DFT results

single Hf adatom at a densely packed step edge of Pt(100) | r2SCAN+rVV10 (remark: this method missed its lab check on metal adatoms; the program warned about an electronic state; one such structure, met by chance) | adsorption energy from the isolated gas-phase atom, surface-incorporated or rearranged configuration -10.621 eV